Calculations on a near-interfacial Ge DB with three back bonds to Si in a stack of SiO₂ on strain-relaxed (001) Si₀.₇₅Ge₀.₂₅ (0.5 Å into the Si0.75Ge0.25 from interface 2, total charge +1, reaction: Ge-H → bare Ge + H in a nearby bond) with r²SCAN (remark: one path at one site in one model; the products have a lower arrangement; the same calculation in HSE06 missed its lab check) yield an energy of the final state relative to the neutral passivated site alone and a hole at the valence-band edge of Si₀.₇₅Ge₀.₂₅ of 1.93 eV.